Simulation summary

rev-vdW-DF2 gives SiHCl3 adsorbed on W(110) (remark: some starts fell apart, so it may be short-lived) a shortest bond from adsorbate Cl to surface W of 2.81 Å, a longest Cl-Si bond length within the adsorbate of 2.07 Å and a Si-H bond length within the adsorbate of 1.48 Å. r2SCAN+rVV10 predicts that SiCl4 adsorbed at the bare WC(0001) surface terminated by W atoms (undissociated, 1.14 molecules/nm²) (remark: at best metastable, as a reacted form is lower in r2SCAN+rVV10) has a shortest bond from adsorbate Cl to surface W of 2.74 Å and a largest change in Si-Cl bond length on adsorption of 0.024 Å.